First-principles data

Within vdW-DF-cx, the (110) surface of B2 PtAl (Pm-3m) (10.8 Å film) is found to have an electronic density of states near the Fermi level (within about 0.2 eV) of 0.362 states/eV per atom. Within DFT-LDA, the Ni₂PtRu(110) surface (P4/mmm) (7.4 Å thick) is found to have an electronic density of states near the Fermi level (within about 0.2 eV) of 1.532 states/eV per atom.